formula	symmetry	functional	formation energy [eV per atom]
Sr₂RbCsP₂	P4mm	DFT (LDA)	-0.77